Computed values

Calculations on orthorhombic Cr2BaO4 in #59 (temp. 600 K) with r2SCAN+U yield an upper cut-off frequency enclosing 50% of the integrated spectral thermal conductivity κ(ω) of 153 cm-1 and an upper cut-off frequency enclosing 90% of the integrated spectral thermal conductivity κ(ω) of 294 cm-1.
Calculations on tetragonal ScCu2YO2Se2 in #99 with r2SCAN+SOC (remark: The undoped crystal's own electrons and holes change the coefficient by 10 μV/K or more up to 10¹⁸ per cm³ at 900 K, and the second set's often at heavier doping and lower temperature too. Those values hang on the gap, and on giving electrons and holes the same relaxation time. r2SCAN usually makes a gap too narrow. HSE06 gives these bands a gap of 2.10 eV) yield a σ/τ (undoped, 600 K) of 2.3e-05 ×10¹⁸ per Ω m s and a σ/τ (undoped, 900 K) of 0.0032 ×10¹⁸ per Ω m s.